Calculated properties

Task: estimate the SOGGA11 result for AlMoNb2 in No. 225.
Answer: DOS within ~0.2 eV of EF 1.093 states/eV per atom, mean Fermi velocity ⟨vF⟩ 2.955 10⁵ m/s, second-order elastic constant C11 148.0 GPa, second-order elastic constant C12 174.1 GPa and second-order elastic constant C44 41.25 GPa

Task: estimate the DFT-LDA result for CoMnPdV in No. 47 (remark: doubtful).
Answer: magnetocrystalline anisotropy energy (positive for an easy axis) -0.025 meV atom⁻¹, magnetocrystalline anisotropy constant K (K > 0 for an easy axis) -0.350 MJ/m³, μ_orb of the most magnetic element 0.020 μB, ν (Hill average) 0.259, longitudinal acoustic velocity (polycrystalline average) 6.644 km/s and transverse wave speed cT in a polycrystalline solid 3.790 km/s

Q: What does r2SCAN meta-GGA give for C4Hf4Zr in No. 87?
A: The DOS within ~0.2 eV of EF is 0.238 states/eV per atom.

Q: What does r2SCAN meta-GGA give for Al2As2ORb2 in No. 12 (remark: doubtful)?
A: The hole effective mass mh* harmonically averaged over directions is 0.492 m0.